| crystal | system | functional | d$_{min}$(H–Ni), adsorbate H to surface Ni [Å] | d$_{min}$(H–Al), adsorbate H to surface Al [Å] |
|---|---|---|---|---|
| atomic H adsorbed on Al/Ni-terminated NiAl(110) precovered with 3.0 (EtCp) per nm² | 1.64 nm² cell | rev-vdW-DF2 | 1.69 | 1.99 |